* 4H-carborundum, B_C–Fᵢ, 4H polytype, charge 0, on the C site with 4 Si at 1.89 Å, atom: Si with 1 F at 1.63 Å and 3 C at 1.83 to 1.85 Å, 1.6 Å from the defect: r²SCAN ground-state Bader charge of Si 2.84 e, Bader charge difference Δq of Si (defective minus pristine crystal) 0.10 e
* unpassivated silicon (100) in the p(2×2) tilted-dimer structure, Si atom (in Cl2HSi; bonded to H and 2 Cl, and to Si of the surface) of reacted SiHCl3 (split into Cl2HSi (on Si) and Cl (on Si)), 0.85 nm⁻² coverage: r2SCAN on r2SCAN+rVV10 geometries (remark: other products may be lower) Bader charge on Si in the ground state 1.84 e, q_Bader(Si) with the core hole (hole charge included) 1.19 e, screening electrons gained by the adsorbate with the core hole (Bader count, which overstates charge transfer) 0.62
* bare β-Si3N4(0001), surface Si atom (bonded to 3 N, and to Cl of the adsorbate; 0.3 Å below the adsorbate-free surface's top heavy atom; Si-N 1.69 to 1.75 Å, Si-adsorbate Cl 2.17 Å) beside intact adsorbed AlCl3, coverage 0.67 per nm²: r2SCAN on r2SCAN+rVV10 geometries (remark: the surface is metastable, as it has a lower form; at best metastable, as a reacted form is lower) Bader charge on Si in the ground state 3.02 e, q_Bader(Si) with the core hole (hole charge included) 2.81 e
* low quartz (silicon dioxide), Sn_Si–Oᵢ, in the q = 0 charge state: r²SCAN net Bader charge of one silicon atom located 3.0 Å from the centre of the defect 3.22 e, net Bader charge of one oxygen atom located 3.0 Å from the centre of the defect -1.61 e, net Bader charge of one oxygen atom located 3.1 Å from the centre of the defect -1.61 e, net Bader charge of one oxygen atom located 3.2 Å from the centre of the defect -1.61 e, net Bader charge of one oxygen atom located 3.5 Å from the centre of the defect -1.61 e, net Bader charge of one silicon atom located 3.6 Å from the centre of the defect 3.23 e
* bare Rh(111) surface, Si atom (in C2H6Si; bonded to 2 C, and to 3 Rh of the surface) of reacted SiMe3Cl (split into C2H6Si (on Rh), CH3 (on Rh) and Cl (on Rh)), 1.01 nm⁻² coverage: r2SCAN on r2SCAN+rVV10 geometries (remark: other products may be lower) Bader charge on Si in the ground state 2.13 e, q_Bader(Si) with the core hole (hole charge included) 0.98 e, screening electrons gained by the adsorbate with the core hole (Bader count, which overstates charge transfer) 1.51
* clean (010)-oriented NiSi surface (Pnma convention, b shorter than a and c), surface Si atom (bonded to 4 Ni and Si, and to Mo of the adsorbate; 0.2 Å below the adsorbate-free surface's top heavy atom) beside reacted MoCl5 (split into Cl4Mo (on Ni and Si) and Cl (on Si)), 0.89 nm⁻² coverage: r2SCAN on r2SCAN+rVV10 geometries (remark: the thin slab distorts; the surface is metastable, as it has a lower form; other products may be lower) Bader charge on Si in the ground state 0.36 e, q_Bader(Si) with the core hole (hole charge included) -0.55 e
* sinoite (disilicon dinitride oxide), P_Si center, in the q = -1 charge state: r²SCAN net Bader charge of one silicon atom located 3.4 Å from the centre of the defect 3.11 e, net Bader charge of one oxygen atom located 3.4 Å from the centre of the defect -1.64 e, net Bader charge of one nitrogen atom located 3.5 Å from the centre of the defect -2.31 e, net Bader charge of one silicon atom located 3.6 Å from the centre of the defect 3.11 e, net Bader charge of one oxygen atom located 3.9 Å from the centre of the defect -1.64 e, net Bader charge of one oxygen atom located 4.0 Å from the centre of the defect -1.64 e
* bare RuAl(110), Si atom (in Cl2Si; bonded to 2 Cl, and to 2 Ru of the surface) of reacted Si2Cl6 (split into Cl3Si2 (on Ru) and 3 × Cl (on Al and Ru)), coverage 1.00 per nm²: r2SCAN on r2SCAN+rVV10 geometries (remark: other products may be lower) Bader charge on Si in the ground state 1.74 e, q_Bader(Si) with the core hole (hole charge included) 0.81 e, screening electrons gained by the adsorbate with the core hole (Bader count, which overstates charge transfer) 1.48
* zinc-blende Si₀.₅Ge₀.₅, Ta_Si center, ordered alloy, q = +1: r²SCAN (remark: leaves out electrons in basins with no nucleus) net Bader charge of one silicon atom located 3.9 Å from the centre of the defect 0.29 e, mean Bader charge on 3 Si atoms at 4.0 Å from the defect centre 0.32 e, net Bader charge of one silicon atom located 4.6 Å from the centre of the defect 0.30 e, net Bader charge of one germanium atom located 5.4 Å from the centre of the defect -0.31 e, mean Bader charge on 2 Ge atoms at 5.5 Å from the defect centre -0.32 e
* O-covered Mo(110) (0.50 ML, threefold sites, 2×1), Si atom (in F3Si; bonded to 3 F, and to O of the surface) of reacted SiF4 (split into F3Si (on O) and F (on Mo)), 0.89 nm⁻² coverage: r2SCAN on r2SCAN+rVV10 geometries (remark: other products may be lower) Bader charge on Si in the ground state 3.25 e, q_Bader(Si) with the core hole (hole charge included) 3.52 e, screening electrons gained by the adsorbate with the core hole (Bader count, which overstates charge transfer) 0.46
* amorphous InGaZnO₄ with 6.9 OH groups/nm², Si atom (in ClHSi; bonded to H and Cl, and to 2 O of the surface) of the adsorbed product of the step O-H* + O-SiHCl2* → (O)2SiHCl* + HCl (earlier: SiHCl3 binds at O-H and loses Cl as HCl), 0.86 nm⁻² coverage: r2SCAN on r2SCAN+rVV10 geometries (remark: one small patch, and a learned potential made the glass; the surface is metastable, as it has a lower form; the product may have lower forms) Bader charge on Si in the ground state 3.00 e, q_Bader(Si) with the core hole (hole charge included) 2.75 e, screening electrons gained by the adsorbate with the core hole (Bader count, which overstates charge transfer) 0.48
* clean Si-Co-Si trilayer-terminated CoSi₂(111), surface Si atom (bonded to H, 3 Co and 3 Si; 0.1 Å below the adsorbate-free surface's top heavy atom) beside reacted SiH3(NiPr2) (split into C6H16NSi (on Co and Si) and H (on Co and Si)), 0.91 nm⁻² coverage: r2SCAN on r2SCAN+rVV10 geometries (remark: other products may be lower) Bader charge on Si in the ground state 0.85 e, q_Bader(Si) with the core hole (hole charge included) -0.26 e
* bare Ru(0001), Si atom (in C5H16NSi2; bonded to N and 2 C, and to Ru of the surface) of reacted SiMe3(NHSiMe3) (split into C5H16NSi2 (on Ru) and CH3 (on Ru)), coverage 0.99 per nm²: r2SCAN on r2SCAN+rVV10 geometries (remark: other products may be lower) Bader charge on Si in the ground state 2.21 e, q_Bader(Si) with the core hole (hole charge included) 1.45 e, screening electrons gained by the adsorbate with the core hole (Bader count, which overstates charge transfer) 0.99